DFT results

| formula | case | functional | remark | Al Bader charge (ground state) [e] | Bader atomic charge q(Al) in the core-hole final state, hole charge counted [e] |
|---|---|---|---|---|---|
| amorphous Al2O3 with a surface OH density of 7.2 nm⁻² | surface Al atom (bonded to 5 O; 2.0 Å below the adsorbate-free surface's top heavy atom) beside reacted Ta(NMe2)5 (turned into C10H31N5Ta (with H from the slab, on O)), surface concentration Γ = 0.45 nm⁻² | r2SCAN on r2SCAN+rVV10 geometries | one small patch, and a learned potential made the glass; the surface is metastable, as it has a lower form; other products may be lower | 2.50 | 2.96 |